Computed values

| compound | case | method | remark | result |
|---|---|---|---|---|
| gaseous CHBr⁻ | doublet, anion of: bromomethylene | ωB97X-D3(BJ) | - | zero point energy (ZPE) 0.269 eV |
| gaseous Co(CO)(NO)(SMe2)⁺ | doublet, cation of: carbonyl(dimethyl sulfide)(nitrosyl)cobalt | ωB97X-D3(BJ) | - | zero point energy (ZPE) 2.532 eV |
| gaseous ZrEt4⁺ | doublet, rearranged, cation of: tetraethylzirconium | ωB97X-D3(BJ) | - | zero point energy (ZPE) 6.924 eV |
| gaseous CoH(CO)4 | name: tetracarbonylhydridocobalt | ωB97X-D3(BJ) | - | zero point energy (ZPE) 1.135 eV |
| gaseous Zr(MeCp)⁺ | triplet, cation of: (methylcyclopentadienyl)zirconium | ωB97X-D3(BJ) | - | zero point energy (ZPE) 3.057 eV |
| gaseous SiF3(OtBu)⁺ | doublet, cation of: (tert-butoxy)trifluorosilane | ωB97X-D3(BJ) | - | zero point energy (ZPE) 3.638 eV |
| gaseous GeH2(OMe)2 | name: dimethoxygermane | ωB97X-D3(BJ) | - | zero point energy (ZPE) 2.742 eV |
| gaseous Hf(vinyl)4⁻ | doublet, anion of: tetravinylhafnium | ωB97X-D3(BJ) | - | zero point energy (ZPE) 4.358 eV |
| gaseous YH(NHMe)2⁺ | doublet, cation of: hydridobis(methylamido)yttrium | ωB97X-D3(BJ) | - | zero point energy (ZPE) 3.008 eV |
| gaseous PbF3 | name: lead trifluoride | ωB97X-D3(BJ) | - | zero point energy (ZPE) 0.121 eV |
| gaseous Si(NCO)4 | name: tetrakis(isocyanato)silane | ωB97X-D3(BJ) | - | zero point energy (ZPE) 1.557 eV |
| gaseous Rh(allyl) | name: (allyl)rhodium | ωB97X-D3(BJ) | - | zero point energy (ZPE) 1.918 eV |
| gaseous Hf(NH2)2(NMe2)2 | name: diamidobis(dimethylamido)hafnium | ωB97X-D3(BJ) | - | zero point energy (ZPE) 5.777 eV |
| gaseous B(CF3)3⁺ | doublet, rearranged, cation of: tris(trifluoromethyl)borane | ωB97X-D3(BJ) | the ion is at best metastable | zero point energy (ZPE) 1.284 eV |
| gaseous SeH(OEt) | name: ethoxohydridoselenium | ωB97X-D3(BJ) | - | zero point energy (ZPE) 2.137 eV |
| gaseous YH2(OH)⁻ | doublet, anion of: dihydrido(hydroxo)yttrium | ωB97X-D3(BJ) | - | zero point energy (ZPE) 0.540 eV; ω_min (harmonic) 186 1/cm; maximum harmonic vibrational wavenumber 4022 1/cm |